Q: What does r²SCAN+rVV10 give for a sheet of H2CoO2 [P-3m1] (2 layers)?
A: The height between the outermost atoms is 8.592 Å and the mean spacing of the layers is 4.550 Å.

Task: estimate the BEEF-vdW result for the V_As[0] defect (site 4 of 5) in monoclinic Al5GaAs5Sb [Pm] (48-site supercell).
Answer: net spin moment of the cell 0.995 μB and largest spin moment on one atom 0.052 μB

Task: estimate the DFT (LDA) result for tetragonal titanium antimonide Ti3Sb(100) surface [I4/mcm] (10.4 Å thick) (remark: doubtful: it includes the strain energy of another functional's geometry).
Answer: surface energy 1.6 J/m²

Q: What does r²SCAN+SOC give for the (001) facet of orthorhombic BaPtAl2 intermetallic [Cmcm] (14.6 Å thick)?
A: The surface energy is 1.0 J/m².